Formula, Symmetry, Case, Functional, Remark, Result, measured
pristine (111) facet of Cu, -, "ordered monolayer of the thiol C11H25NS (R-SH → RS* + ½ H2, R = 11-aminoundecyl), 5.21 molecules per nm², 2 per cell", optB88-vdW on rev-vdW-DF2 geometries, this kind of calculation missed its lab check; without the metal adatoms that real thiolates bind; such changes were mostly too negative; noisy by about 0.05 eV, work function shift ΔΦ on coating -1.00 eV, -
the reaction SiH3OC(CH3)(CHC(CH3)(O))* → SiH2OC(CH3)(CHC(CH3)(O))* + H* on Mo(110), -, -, harmonic transition-state theory on rev-vdW-DF2, "this method missed its lab check on barriers; a lower, chelated state may have been missed; it probably has a faster way to split", lg(k_fwd/s⁻¹) at 200 °C 13.0; lg(k_fwd/s⁻¹) at 300 °C 13.1; lg(k_fwd/s⁻¹) at 400 °C 13.1, -
Pca2₁ HfO2 with 6.25% Ce on the cation sites, -, "stress-free, one quasi-random Hf30Ce2O64 cell, uniform polarization reversal with oxygen crossing the cation planes, through Pbcm", DFT-LDA, not checked against measurements, activation barrier for ferroelectric switching 159.0 meV per formula unit; energy difference between the reversed and initial states at fixed dopant positions -0.1 meV per formula unit; Ps along c (ΔP/2) 69.0 μC cm⁻², -
amorphous indium gallium zinc oxide with an atomic ratio of In:Ga:Zn = 10:1:1, -, "O atom (bonded to 2 In and 1 Zn at 1.91 to 2.04 Å), defect-free, quenched sample 4", HSE06 on r2SCAN geometries, such values missed their lab check; a learned potential made the glass, oxygen-17 quadrupolar coupling C_Q 4.86 MHz, -
R3m InGaZnO4 with Zr substituted for 6.25% of the Zn atoms (7.7×10²⁰ cm⁻³), -, "crystal with Ga and Zn in separate layers, periodic array of neutral dopants, at the undoped r2SCAN lattice, no spin-orbit coupling", r2SCAN meta-GGA, not checked against measurements, "center of gravity of the zirconium d level in the conduction band referenced to the valence band maximum 4.74 eV; energy above the valence band edge of the bottom of the conduction-band Zr d level 4.53 eV; top of the Zr d states in the conduction band, measured from the valence band maximum 4.89 eV; occupied fraction of the conduction-band zirconium d level 0.0 %; Zr weight (Zr d level in CB) 58 %", -
single Cl atom adsorbed on Si-terminated C54 TiSi2(111) at a precoverage of 13.2 Si nm⁻², -, 1.36 nm² cell, r2SCAN+rVV10//rev-vdW-DF2, the same calculation in rev-vdW-DF2 missed its lab check on clean surfaces; the surface itself rearranges; an adsorbed state may be short-lived; the search may have missed a lower arrangement of the layer, "surface binding energy of the adsorbate, Eb (negative if bound) -3.70 eV; weakening of adsorption relative to the clean surface (positive if weaker) -0.39 eV", -
gas-phase reaction GaH2(NHtBu) → GaH2 + NHtBu, -, -, a collision-limit estimate on ωB97M-V//PBE0-D3(BJ), not checked against measurements, log10 of an upper bound on the high-pressure rate constant in s⁻¹ at 200 °C -20.9; log10 of an upper bound on the high-pressure rate constant in s⁻¹ at 300 °C -14.0; log10 of an upper bound on the high-pressure rate constant in s⁻¹ at 400 °C -9.1, -
amorphous Ga-Zn-O with Ga:Zn = 5:1, -, "O vacancy holding one H (charge 0; as H on metal; the missing O was bonded to 2 Ga and 1 Zn; nearest metals Ga at 1.7 Å, Ga at 1.8 Å, Zn at 2.4 Å, Ga at 2.9 Å and Ga at 3.1 Å)", r2SCAN meta-GGA, not checked against measurements; a learned potential made the glass; this form is never the stable one in HSE06, "standard deviation σ of the entire In, Ga and H hyperfine pattern in ESR 49.9 mT; standard deviation of the full EPR spectrum due to In, Ga and H hyperfine splittings excluding the largest-contributing nucleus 21.1 mT; PR_spin (fraction of cell, ≈170 atoms) 0.044", -
4H-silicon carbide, No. 186, "carbon vacancy defect adjacent to a phosphorus-for-silicon substitution (Vac_C–P_Si), 4H polytype, charge 0, spin 1/2, on the quasi-cubic site of C and the quasi-cubic site of Si, about Cs symmetry, nucleus: Si with 4 C at 1.88 to 1.89 Å, 3.06 Å from the atom with the most spin, mean of 2 alike", HSE06 hybrid DFT, the isotropic part lacks core polarization, ²⁹Si principal hyperfine coupling constant (smallest in magnitude) -27.8 MHz; ²⁹Si hyperfine parameter A2 (principal values ordered by magnitude) -28.6 MHz; ²⁹Si principal hyperfine coupling constant of largest magnitude -35.0 MHz, -
Co_Mo-V_S defect pair in a free-standing 2H-MoS2 monolayer, -, -, rev-vdW-DF2, "a lower bound, as the guest's own compounds aren't counted; not checked against measurements", "E^f[D^0] at the Mo-rich limit, with hcp Co as the Co reservoir 3.61 eV; E^f[D^0] at the S-rich limit, with hcp Co as the Co reservoir 2.27 eV", -
B4 zinc oxide, -, "phosphorus-for-oxygen substitution (P_O), in its lowest form at each charge", DD-r2SCAN, not checked against measurements, "(0/1-) acceptor level above the valence band 2.28 eV; d(ET − EV)/dp, 0/-1 level -2 meV/GPa; rate of change with pressure of EC − ET for the (0/-1) level 17 meV/GPa", "ZnO (P63mc): defect level above the valence band 127 meV (for P, acceptor, photoluminescence)"
polar Pca2₁ phase of HfO2 with 18.8 cat.% In and compensating vacancies on 4.69% of O sites, -, "stress-free, one quasi-random Hf26In6O61 cell, lowest unconstrained path found for polarization reversal in 32 formula units", HSE06 on r2SCAN+rVV10 geometries, not checked against measurements, activation barrier for ferroelectric switching 43.2 meV per formula unit, -
"a-HfO2 surface, F surface density 6.7 nm⁻²", -, "reaction Hf* + 4 F* + 4 Sn(acac)2(g) → Hf vacancy + Hf(acac)4(g) + 4 SnF(acac)(g) at a top Hf atom (originally bonded to 5 F and 1 O), 1.19 nm² cell", rev-vdW-DF2//r2SCAN+rVV10, "r2SCAN+rVV10 missed its lab check on which materials etch; one patch of a glass that a learned potential made; the surface is metastable, as it has a lower form", ΔE_overall per atom removed 2.71 eV, -
2×1 reconstruction of the clean Si(001) surface, -, "reaction SiHCl(g) → SiHCl* (addition to dangling bonds; the Si atom bridges the two sites) at neighbouring atoms of two dimers in one row (bare Ge and bare Ge), 2.36 nm² cell", r2SCAN+rVV10, "this method missed its lab check on barriers; a state with two lone dangling bonds may have a lower, spin-polarized form; no saddle was found", activation energy relative to the initial point of the path 0.00 eV, -
gas-phase dissociative ionization e⁻ + Ru(allyl)I(CO)2 → Ru(allyl)I(CO)⁺ + CO + 2 e⁻, -, -, B2GP-PLYP-D3(BJ)//ωB97X-D3(BJ), not checked against measurements, thermochemical onset at 0 K 9.44 eV, -
N substituting for one Pt atom at a depth of 1.0 Å in Si-terminated PtSi(011), -, "axes b < a < c, N relaxes off the site", RPBE on rescaled rev-vdW-DF2 geometries, the same calculation in rev-vdW-DF2 missed its lab check on pure metals, "ΔE_sub (N from NH3(g) − 3/2 H2(g), Pt to Pt(s)) 2.41 eV; segregation energy relative to the equivalent site 4.0 Å below the surface (negative if this site is favored) -0.12 eV", -
"second transition state in the aqueous cleavage of the Si-O bond of Si(OH)-O at a corner of the cage Si4O6, whose other corners bear H (a cluster model of SiO2) by acid hydrolysis with H3O⁺", -, "3 further explicit waters, etchant at 1 mol/L, associative path; at this point: Si-O breaks and 2 H transfers", B3LYP-D4/C-PCM, -, Si–O(leaving group) distance 1.941 Å; imaginary frequency magnitude 465 cm^-1, -
gas-phase ion-pair formation e⁻ + guan → (CH3)2CHNCNCH(CH3)2⁺ + NMe2⁻ + e⁻, -, "parent molecule: the neutral radical of the N,N'-diisopropyl-2-dimethylamidoguanidinato ligand", B2GP-PLYP-D3(BJ)//ωB97X-D3(BJ), not checked against measurements, thermochemical onset at 0 K 8.48 eV, -
F on O's site in amorphous Ga2O3, -, "at an O site originally bonded to Ga at 1.81 Å, Ga at 1.89 Å, Ga at 1.90 Å, Fermi level at the conduction band minimum, against ½F2 and ½O2", HISS, "a learned potential made the glass; not checked against measurements; one site in one model; the ion has left its site, so it's more like an interstitial near a neutral vacancy", defect formation energy E^f[X^q] for q = -1 -0.21 eV, -
unsupported (10-10) nanosheet of 2 cation layers taken from the wurtzite polymorph of AlN (P6_3mc), -, bare, r2SCAN+rVV10, not checked against measurements; it may have no barrier to the lower form; only metastable, surface energy (mean of both faces) 2.5 J/m^2; ΔE vs. bulk WZ (P63mc) 1186.8 meV per cation; ΔE above the lowest-energy configuration found for the same film 74 meV per cation; magnitude of the vacuum-level step across the film 0.00 eV, -
gas-phase dissociative ionization e⁻ + AlMe(OAc) → Al(OAc) + CH3⁺ + 2 e⁻, -, -, ωB97M-V//ωB97X-D3(BJ), not checked against measurements, thermochemical onset at 0 K 11.44 eV, -
CH2NH2* → CH2NH* + H* on Ru(10-15), -, -, harmonic transition-state theory on RPBE//rev-vdW-DF2, -, "lg(k_fwd/s⁻¹) at 200 °C 3.1; lg(k_fwd/s⁻¹) at 300 °C 4.8; lg(k_fwd/s⁻¹) at 400 °C 6.1; log10 of the reverse rate coefficient in s⁻¹ per surface site at 300 °C, for unit coverages of the reacting species 1.5", -
tetragonal (P42/nmc) ZrO2 with Si on 6.25% of the cation sites, -, "clamped to the polar phase's (111) plane at 0% biaxial strain, in its own lowest orientation, one quasi-random Zr30Si2O64 cell", r2SCAN+rVV10, this method missed its lab check, relative energy with respect to the ferroelectric Pca2_1 film -35.6 meV per formula unit, -
elementary step Al(CH3)3* → Al(CH3)2* + CH3* on Rh(111) in the presence of 7.0 preadsorbed CH3 per nm², -, 1.01 nm² cell, harmonic transition-state theory on optB88-vdW//rev-vdW-DF2, "the same calculation in rev-vdW-DF2 missed its lab check on clean surfaces' barriers; the saddle has no imaginary mode on a rigid slab; the saddle is mainly another motion than the bond's breaking; may be too fast, as any rise to the separated fragments isn't counted", "lg(k_fwd/s⁻¹) at 200 °C 0.7; lg(k_fwd/s⁻¹) at 300 °C 2.2; lg(k_fwd/s⁻¹) at 400 °C 3.3; base-10 logarithm of the reaction probability per incident gas molecule at 300 °C, if not blocked by the layer -8.0", -